Computed values

We ran PBE on Dy5Ni2Cd4 (Pbam, No. 55) and found that its cell volume per atom is 23.2 Å3/atom.